Within DFT-r2SCAN, Ba2ZrPbO6 [P4/mmm] is found to have a formation energy from the elements of -2.76 eV per atom. HfWO2 [P-6] was studied in r2SCAN+rVV10 (remark: doubtful: it includes the strain energy of another functional's geometry), where its formation energy from the elements equals -1.65 eV per atom. MnFe3 [Cmmm] was studied in DFT-PBEsol (remark: doubtful), where its formation energy from the elements equals 0.04 eV per atom. Within PET-OMat-S (machine-learned potential), TiPd5 [F-43m] is found to have a formation energy from the elements of -0.17 eV per atom.